Simulation summary

TiNbN2 (P4/mmm), (100) surface, ending in half a plane of NbN over TiN by r²SCAN -> vacuum work function 2.83 eV